Crystal; Symmetry; System; Method; Remark; Result
bare Al(111); -; "Co atom (in C5H5Co; bonded to 5 C, and to 4 Al of the surface) of the adsorbed product of the step CoCp2 → Co(C5H5)* + C5H5*, coverage 0.91 per nm²"; r²SCAN ΔSCF on r²SCAN+rVV10 geometries; "its lab check passed, but had no case like this; its calibration, in a metal, may not carry over; the product may have lower forms; less sure for a transition metal in a compound"; Co 2p3/2 core-level binding energy (CLBE, Fermi-level reference, aligned to one measured peak) 778.49 eV
amorphous In-Ga-Zn-O (In:Ga:Zn = 1:2:1); -; "In atom (neighbours O at 2.09, 2.15, 2.21 and 2.32 Å; nearest metal Zn at 2.86 Å; 1.78 Å from the defect) with the most spin in its sphere at an O vacancy with one H 3.4 Å away (charge 0; as H on metal; the missing O was bonded to 1 In, 2 Ga and 1 Zn; the metals nearest to the vacant site are In at 1.8 Å, Zn at 2.0 Å, Ga at 2.5 Å, Ga at 3.2 Å and Ga at 3.3 Å)"; LAK on r²SCAN geometries; "not checked against measurements; a learned potential made the glass; the isotropic part lacks core polarization; this form is never the stable one in HSE06"; "a_iso(¹¹⁵In) 5201 MHz; A_min(¹¹⁵In) (hyperfine principal value of smallest magnitude) 5086 MHz; second-strongest principal hyperfine coupling to the indium-115 nucleus 5090 MHz; strongest principal hyperfine coupling to the indium-115 nucleus 5427 MHz"
zinc-blende SiGe; F-43m; P on Si's site next to a vacancy of Si, an ordered alloy, net spin 2 μB at charge -1 and 1 μB at charge -2; DD-r²SCAN; "the same atoms are lower as another defect; the spin is unsure; such barriers missed their lab check, and real ones can be far lower"; "E_b (Marcus), electron capture, q = -1 0.01 eV; Marcus activation energy for hole capture by the defect in charge state -2 0.65 eV"
hydrolytic cleavage of the zirconium–oxygen bond of the ZrO2 model compound Zr(OH)F2-OZr(OH)3 by H3O⁺ in aqueous acid; -; explicit solvation by 3 extra waters, 1 molar etchant, hydrolytic mechanism; ωB97M-V/SMD//B3LYP-D4; "this method missed its lab check; the metal has fewer neighbors than in many solids, so may react far more easily than its film; the metal may hold too few waters; ωB97M-V's barriers on metals are below measured ones; forms with a further bridge, which can be much lower, were left out"; "gas-phase electronic energy term in the Gibbs free energy barrier ΔG‡ at 25 °C 16.5 kJ/mol; solvation part of ΔG_act (continuum model, T = 25 °C) 45.5 kJ/mol; zero-point component ΔE_ZPE of the Gibbs activation energy at 25 °C -6.3 kJ/mol; thermal enthalpy contribution to the Gibbs free energy of activation at 25 °C -2.1 kJ/mol; ΔG‡ − ΔH‡ at 25 °C (entropic term, −TΔS‡) 3.5 kJ/mol"
amorphous HfO2 on amorphous InGa3Zn2O8; -; "added Al atom (bonded to 5 O at 1.80 to 1.94 Å; 1.2 Å into the amorphous InGa3Zn2O8 from the interface) at Al on Ga's site with added H (charge +1; 1.4 Å into the amorphous InGa3Zn2O8 from the interface) in a stack"; PBEsol ΔSCF on HSE06 geometries; "atoms' shifts narrowly missed their lab check; one small model of the interface"; Al 2p core-level binding energy referenced to the a-InGa3Zn2O8 VBM (calibrated against one experimental line) 72.81 eV
orthorhombic Hf0.5Zr0.5O2(100) on amorphous SiO2; -; "Zr atom (bonded to 6 O at 1.97 to 2.23 Å; 2.4 Å from the defect's centre; 3.8 Å into the orthorhombic Hf0.5Zr0.5O2 from the interface) at an O vacancy (charge +2; 5.9 Å into the orthorhombic Hf0.5Zr0.5O2 from the interface) in a stack"; HSE06 ΔSCF; "atoms' shifts narrowly missed their lab check; one small model of the interface; the alloy is an ordered stand-in"; E_B(Zr 3d, with defect) − E_B(Zr 3d, same atom without defect) 0.25 eV
a-HfO2 with OH coverage of 6.7 nm⁻²; -; "C atom (bonded to 3 H and Si; one of 3 alike) of intact adsorbed SiMe3(OH), areal coverage of 0.84 per square nanometer"; r²SCAN on r²SCAN+rVV10 geometries; one small patch, and a learned potential made the glass; "C Bader charge (ground state) -0.71 e; final-state partial charge on C from Bader analysis, including the charge of the core hole -1.39 e; Bader electrons gained by the adsorbate upon core-hole creation (overestimates the charge transfer) 0.09; range of initial-state C 1s core-level shifts among like atoms (max − min) 0.09 eV"
moly disilicide; #139; vacancy-mediated migration of Os, Mo-site substitutional–vacancy pair, vacancy also on the Mo site; r2SCAN meta-GGA; "this method missed its lab check; may not be converged with the cell's size; an upper bound"; E_a for diffusion at constant c_v 6.12 eV
amorphous Ga-Zn-O with Ga:Zn = 1:2; -; "O atom (bonded to 2 Ga and 1 Zn; 3.69 Å from the defect) at interstitial H (charge +1; as a hydroxyl; nearest metals Ga at 2.2 Å, Ga at 2.4 Å, Zn at 2.5 Å, Zn at 2.7 Å and Zn at 2.9 Å)"; HSE06 on r²SCAN geometries; "such values missed their lab check; a learned potential made the glass"; oxygen-17 quadrupolar coupling C_Q 4.77 MHz
Ru; P63/mmc; ordered alloy with As on 1 of 16 Ru sites, neutral Ru15As cell of symmetry P-6m2, in tension along [0001], other stresses relaxed; r2SCAN meta-GGA; run without spin, though a magnetic state lies lower at the highest stress; "volume strain ε_V in tension at ε = 1% 0.5 %; volume strain ε_V in tension at ε = 2.5% 1.2 %; volume strain ε_V in tension at ε = 5% 2.6 %; volume strain ε_V in tension at ε = 7.5% 4.2 %; volume strain ε_V in tension at ε = 8.8% 4.9 %; volume strain ε_V in tension at ε = 10% 5.7 %"
alpha-aluminum(III) oxide; -; complex of an O vacancy and a Hf atom occupying an Al lattice site, charge 0, spin 1/2, about C1 symmetry, nucleus: O with 3 Al at 1.83 to 1.96 Å and 1 Hf at 2.14 Å, 2.14 Å from the atom with the most spin; PBEsol on HSE06 geometries; -; "isotropic hyperfine parameter a for ¹⁷O -8.74 MHz; ¹⁷O dipolar hyperfine coupling T (A∥ = a_iso + 2T) -6.25 MHz; ¹⁷O C_Q 2.46 MHz; atomic spin population (Voronoi partitioning) 0.053 electrons"
cobalt monoaluminide; #221; V_Co–Br complex; PBEsol on rescaled r²SCAN geometries; "not checked against measurements; run without spin, though r2SCAN would give the crystal moments; the small cell strains the interstitial, raising its energy"; "log10 of the vacancy concentration per host atom required to trap 50% of the Br at 100 °C -69.6; log10 of the vacancy concentration per host atom required to trap 50% of the Br at 400 °C -38.6; log10 of the vacancy concentration per host atom required to trap 50% of the Br at 800 °C -24.2"
a single Bi adatom at a close-packed step of Rh(100); -; -; transition-state theory on PBEsol; the same calculation in r2SCAN+rVV10 missed its lab check on barriers; "k_terrace per path for hopping (T = 25 °C) 0.0015 s⁻¹; k_terrace per path for hopping (T = 100 °C) 1.7 s⁻¹; k_terrace per path for hopping (T = 250 °C) 4700 s⁻¹; k_terrace per path for hopping (T = 400 °C) 390000 s⁻¹"
C replacing O near the interface of an amorphous HfO2 layer on amorphous InGaZnO4; -; 1.0 angstroms inside the InGaZnO4 (amorphous) from interface 2; r2SCAN meta-GGA; "one site in one model; one charge is only metastable; the glass itself may hold the carrier; the same calculation in HSE06 missed its lab check"; "E(+4/-2) − E_V, with E_V of amorphous InGaZnO4 2.39 eV; E(0/-1) − E_V, with E_V of amorphous InGaZnO4 2.37 eV; E(-1/-2) − E_V, with E_V of amorphous InGaZnO4 2.36 eV"
monoclinic zirconium(IV) oxide; #14; Rh atom occupying a Zr lattice site, charge -2, spin 1/2, about C1 symmetry, nucleus: O with 3 Zr at 2.11 to 2.23 Å and 1 Rh at 2.19 Å, 2.19 Å from the atom with the most spin; HSE06 hybrid DFT; this charge is never the stable one; "smallest-magnitude principal value of the ¹⁷O hyperfine tensor -18.6 MHz; intermediate-magnitude principal value of the ¹⁷O hyperfine tensor -18.7 MHz; ¹⁷O HFC principal value A_ii (greatest in magnitude) -25.6 MHz; A_iso^core(¹⁷O) 0.96 MHz"
F diffusion along the coincidence interface of Ir(111) with O-terminated α-quartz SiO2(0001); -; matched at 13:4 surface cells, rotated by 13.9°, SiO2 strained by -0.4% and -0.4%; DFT (PBEsol); "the same calculation in r2SCAN missed its lab check; an idealized interface"; "diffusion barrier of the F_IrV_Ir pair along [-101] 3.31 eV; diffusion barrier of the F_IrV_Ir pair along [1-21] 3.31 eV"